DFT results

- amorphous InGaZnO4 of low density (5.24 g/cm³), In atom (bonded to 5 O at 2.06 to 2.29 Å), defect-free, quenched sample 6: r2SCAN with semicore states (remark: such values missed their lab check, which had only other elements; a learned potential made the glass; the sign means little, as η is near 1) ¹¹⁵In quadrupolar coupling constant C_Q 188 MHz
- amorphous oxide with a metal composition of In:Ga:Zn = 10:1:1, In atom (bonded to 6 O; 3.59 Å from the defect) at interstitial H (charge -1; as H on metal; nearest metals In at 1.9 Å, In at 2.2 Å, In at 2.5 Å, In at 3.4 Å and In at 3.6 Å): DFT-r2SCAN (remark: such values missed their lab check, which had only other elements; a learned potential made the glass; usually not the lowest form at this charge; includes a lasting rearrangement of the glass; the sign means little, as η is near 1) ¹¹⁵In quadrupolar coupling constant C_Q -56 MHz, quadrupolar asymmetry 0.95
- amorphous In-Ga-Zn oxide (In:Ga:Zn = 4:2:3), In atom (bonded to 5 O at 2.02 to 2.61 Å), defect-free, quenched sample 2: DFT-r2SCAN (remark: such values missed their lab check, which had only other elements; a learned potential made the glass) ¹¹⁵In quadrupolar coupling constant C_Q 207 MHz, quadrupolar asymmetry 0.70
- amorphous oxide with a metal composition of In:Ga:Zn = 4:1:1, In atom (bonded to 6 O; 2.97 Å from the defect) at interstitial H (charge -1; as a hydroxyl; nearest metals In at 2.5 Å, Zn at 2.6 Å, In at 2.7 Å, In at 2.7 Å and In at 3.0 Å): DFT-r2SCAN (remark: such values missed their lab check, which had only other elements; a learned potential made the glass; it may ionize in a larger cell; metals trap two of the electrons, and in HSE06 such forms are almost never as stable as charge +1) ¹¹⁵In quadrupolar coupling constant C_Q -119 MHz, quadrupolar asymmetry 0.80
- amorphous oxide with a metal composition of In:Ga:Zn = 5:1:3, In atom (bonded to 6 O at 2.07 to 2.32 Å), melt-quench model no. 1, without defects: DFT-r2SCAN (remark: such values missed their lab check, which had only other elements; a learned potential made the glass; the sign means little, as η is near 1) ¹¹⁵In quadrupolar coupling constant C_Q -222 MHz, quadrupolar asymmetry 0.97
- amorphous ternary oxide containing indium and gallium in a mole ratio of 1 to 1, In atom (bonded to 6 O; 2.46 Å from the defect) at an O vacancy (charge 0; the missing O was bonded to 1 In and 2 Ga; nearest metals Ga at 1.7 Å, Ga at 1.7 Å, In at 2.5 Å, In at 2.9 Å and Ga at 3.2 Å): DFT-r2SCAN (remark: such values missed their lab check, which had only other elements; a learned potential made the glass) ¹¹⁵In quadrupolar coupling constant C_Q -308 MHz, quadrupolar asymmetry 0.82
- amorphous oxide with a metal composition of In:Ga:Zn = 2:1:1, In atom (bonded to 6 O at 2.05 to 2.51 Å), melt-quench model no. 2, without defects: DFT-r2SCAN (remark: such values missed their lab check, which had only other elements; a learned potential made the glass) ¹¹⁵In quadrupolar coupling constant C_Q 419 MHz, quadrupolar asymmetry 0.02
- amorphous ternary oxide containing indium and zinc in a mole ratio of 1 to 1, In atom (bonded to 5 O; 2.73 Å from the defect) at interstitial H (charge +1; as a hydroxyl; nearest metals Zn at 2.4 Å, In at 2.5 Å, Zn at 2.6 Å, In at 2.6 Å and In at 2.7 Å): DFT-r2SCAN (remark: such values missed their lab check, which had only other elements; a learned potential made the glass) ¹¹⁵In quadrupolar coupling constant C_Q 178 MHz, quadrupolar asymmetry 0.35
- amorphous oxide with a metal composition of In:Ga:Zn = 3:2:1, In atom (bonded to 6 O; 2.94 Å from the defect) at an O vacancy holding two H (charge +2; as one H on metal and a hydroxyl; the missing O was bonded to 2 In, 1 Ga and 1 Zn; nearest metals Ga at 1.9 Å, Zn at 2.4 Å, In at 2.7 Å, In at 3.0 Å and In at 3.7 Å): LAK on r2SCAN geometries (remark: such values missed their lab check, which had only other elements; a learned potential made the glass) ¹¹⁵In quadrupolar coupling constant C_Q 171 MHz
- amorphous In2O3, In atom (bonded to 5 O; 3.75 Å from the defect) at an O vacancy holding one H (charge -1; as H on metal; the missing O was bonded to 3 In; nearest metals In at 1.8 Å, In at 1.9 Å, In at 2.2 Å, In at 3.5 Å and In at 3.5 Å): DFT-r2SCAN (remark: such values missed their lab check, which had only other elements; a learned potential made the glass; it may ionize in a larger cell; metals trap two of the electrons, and in HSE06 such forms are almost never as stable as charge +1) ¹¹⁵In quadrupolar coupling constant C_Q -377 MHz, quadrupolar asymmetry 0.63
- amorphous ternary oxide containing indium and gallium in a mole ratio of 3 to 1, In atom (bonded to 4 O; 2.87 Å from the defect) at an O vacancy (charge 0; the missing O was bonded to 2 In and 1 Ga; nearest metals Ga at 1.6 Å, In at 2.0 Å, In at 2.6 Å, In at 2.9 Å and In at 3.7 Å): DFT-r2SCAN (remark: such values missed their lab check, which had only other elements; a learned potential made the glass) ¹¹⁵In quadrupolar coupling constant C_Q -268 MHz, quadrupolar asymmetry 0.38
- amorphous oxide with a metal composition of In:Ga:Zn = 3:1:2, In atom (bonded to 5 O at 2.06 to 2.22 Å), melt-quench model no. 6, without defects: DFT-r2SCAN (remark: such values missed their lab check, which had only other elements; a learned potential made the glass) ¹¹⁵In quadrupolar coupling constant C_Q -115 MHz, quadrupolar asymmetry 0.64